Formula, Space group, Theory, Remark, "Energy of mixing ΔE_mix (reference states: SiS2 and ZrS2, both in space group P-3m1) [meV/atom]"
ZrSiS4, P2/m, HSE06+D3(BJ), doubtful: it includes the strain energy of another functional's geometry, 147.3
ZrSi3S8, P-3m1, HSE06+D3(BJ), doubtful: it includes the strain energy of another functional's geometry, 128.3